DFT results

| crystal | system | theory | remark | result |
|---|---|---|---|---|
| gaseous Hf(NH2)2 | name: diamidohafnium | r2SCAN-D4//ωB97X-D3(BJ) | not checked against measurements; the spin-orbit correction may lower a closed shell slightly too much; more diffuse functions might bind the anion more | adiabatic electron affinity (AEA) 0.43 eV |
| gaseous Hf(NEt2)3 | name: tris(diethylamido)hafnium | B2GP-PLYP-D3(BJ)//ωB97X-D3(BJ) | not checked against measurements; more diffuse functions might bind the anion more | adiabatic electron affinity (AEA) 0.07 eV; vertical detachment energy of the anion 0.10 eV |
| gaseous VS | name: vanadium monosulfide | B2GP-PLYP-D3(BJ)//ωB97X-D3(BJ) | not checked against measurements; a ground state's spin is unsure | adiabatic electron affinity (AEA) 1.20 eV; vertical detachment energy of the anion 1.28 eV |
| gaseous SiF3(OEt) | name: ethoxytrifluorosilane | ωB97M-V//ωB97X-D3(BJ) | not checked against measurements; the ion is at best metastable; a dipole-bound anion wouldn't show in this basis | adiabatic electron affinity (AEA) -0.77 eV |
| gaseous Ir(thd) | name: (2,2,6,6-tetramethyl-3,5-heptanedionato)iridium | ωB97M-V//ωB97X-D3(BJ) | not checked against measurements; a ground state's spin is unsure | adiabatic electron affinity (AEA) 0.62 eV |
| gaseous CrBr | name: chromium monobromide | B2GP-PLYP-D3(BJ)//ωB97X-D3(BJ) | not checked against measurements; a ground state's spin is unsure | adiabatic electron affinity (AEA) 1.15 eV; vertical detachment energy of the anion 1.31 eV |
| gaseous WO(OH) | name: hydroxooxotungsten | B2GP-PLYP-D3(BJ)//ωB97X-D3(BJ) | not checked against measurements; a ground state's spin is unsure | adiabatic electron affinity (AEA) 1.43 eV; vertical detachment energy of the anion 1.51 eV |
| gaseous SnMe3(NSi2H6) | name: (disilylamido)trimethyltin | r2SCAN-D4//ωB97X-D3(BJ) | not checked against measurements; the ion is at best metastable | adiabatic electron affinity (AEA) 0.18 eV; vertical detachment energy of the anion 1.85 eV |
| gaseous C4H7 (SMILES [CH]1CCC1) | - | ωB97M-V//ωB97X-D3(BJ) | not checked against measurements; the ion is at best metastable | adiabatic electron affinity (AEA) -0.12 eV |
| gaseous Rh(N2) | name: (dinitrogen)rhodium | ωB97M-V//ωB97X-D3(BJ) | not checked against measurements; unsure, as CCSD(T) disagrees | adiabatic electron affinity (AEA) 0.45 eV; vertical detachment energy of the anion 0.63 eV |
| gaseous RhCp(cod) | name: (1,5-cyclooctadiene)(cyclopentadienyl)rhodium | ωB97M-V//ωB97X-D3(BJ) | not checked against measurements; the ion is at best metastable | adiabatic electron affinity (AEA) -0.26 eV; vertical detachment energy of the anion 0.28 eV |
| gaseous TeO2Cl | name: chlorodioxotellurium | CCSD(T)//ωB97X-D3(BJ) | - | adiabatic electron affinity (AEA) 4.60 eV |
| gaseous GeCl2(OSiH3) | name: dichloro(siloxo)germanium | ωB97M-V//ωB97X-D3(BJ) | not checked against measurements | adiabatic electron affinity (AEA) 3.79 eV |
| gaseous LaCl2(C2H4) | name: dichloro(ethylene)lanthanum | ωB97M-V//ωB97X-D3(BJ) | not checked against measurements | adiabatic electron affinity (AEA) 1.68 eV |
| gaseous SnMe2(NEt2) | name: (diethylamido)dimethyltin | ωB97M-V//ωB97X-D3(BJ) | not checked against measurements | adiabatic electron affinity (AEA) 1.71 eV |
| gaseous MnI(CO)4 | name: tetracarbonyliodomanganese | ωB97M-V//ωB97X-D3(BJ) | not checked against measurements | adiabatic electron affinity (AEA) 2.30 eV |
| gaseous HfCp2(OMe)2 | name: bis(cyclopentadienyl)dimethoxohafnium | r2SCAN-D4//ωB97X-D3(BJ) | not checked against measurements; more diffuse functions might bind the anion more; the ion is at best metastable | adiabatic electron affinity (AEA) -0.27 eV; vertical detachment energy of the anion 0.26 eV |
| gaseous Sn(OH)(dmap) | name: (1-dimethylamino-2-propoxo)(hydroxo)tin | B2GP-PLYP-D3(BJ)//ωB97X-D3(BJ) | not checked against measurements; the ion is at best metastable; a dipole-bound anion wouldn't show in this basis | EA_ad (rearranged anion structure) -0.10 eV |
| gaseous NEt2 | name: diethylaminyl radical | PBE0-D3(BJ)//ωB97X-D3(BJ) | this method's mean absolute error is over its lab check's limit | adiabatic electron affinity (AEA) 0.58 eV |
| gaseous Si(nPr)F2 | name: difluoro(propyl)silicon | PBE0-D3(BJ)//ωB97X-D3(BJ) | this method's mean absolute error is over its lab check's limit | adiabatic electron affinity (AEA) 1.51 eV |
| gaseous CF3SH | name: trifluoromethanethiol | ωB97M-V//ωB97X-D3(BJ) | not checked against measurements | AEA (anion consists of loosely bound fragments) 0.75 eV; negative-ion vertical detachment energy (ion made up of loosely held fragments) 2.64 eV |
| gaseous GeH3(OH) | name: hydroxygermane | r2SCAN-D4//ωB97X-D3(BJ) | not checked against measurements; the ion is at best metastable | adiabatic electron affinity (AEA) -0.53 eV; vertical detachment energy of the anion 0.81 eV |
| gaseous SnMe3(NH2) | name: amidotrimethyltin | r2SCAN-D4//ωB97X-D3(BJ) | not checked against measurements; the ion is at best metastable | adiabatic electron affinity (AEA) -0.37 eV; vertical detachment energy of the anion 0.69 eV |
| gaseous SiCl3OSiCl2 | - | ωB97M-V//ωB97X-D3(BJ) | not checked against measurements | adiabatic electron affinity (AEA) 3.17 eV |